According to PBEsol ΔSCF on r2SCAN+rVV10 geometries, a surface Si atom (bonded to 3 Si, and to Si of the adsorbate; level with the adsorbate-free surface's top heavy atom) beside the adsorbed product of the step Si-H* + Si(nPr)Cl3 → Si-Si(nPr)Cl2* + HCl on Si(100)-(2×1) with the dangling bond of every dimer atom saturated by one H (adsorbate coverage of 0.85 per nm²) (remark: its lab check passed, but had no case like this; the product may have lower forms) has a core-level Si 2p3/2 binding energy (from the vacuum level of the adsorbate-free surface, calibrated to one measured line) of 104.12 eV and a core-level Si 2p3/2 binding-energy shift (relative to the substrate's own line) of 0.13 eV.
According to transition-state theory on optB88-vdW//r2SCAN+rVV10, the reaction O-H* + WF6 → O-WF5* + HF at a full inhibitor layer of bis(dimethylamino)dimethylsilane (bound by SiMe2(NMe2)2 + H* → SiC4H12N* + C2H7N; 1.8 per nm²) on amorphous Al2O3 with 7.2 OH per nm² (1.11 nm² cell, gas at 10 Pa) (remark: not checked against measurements; from a constrained structure, not a true saddle; one patch of a glass that a learned potential made; the slab has a lower form; the top may be a constrained point on the way into the layer; with estimated vibrations) has a log10 of the rate constant of the reaction from the adsorbed state in s⁻¹ (400 °C) of 7.5.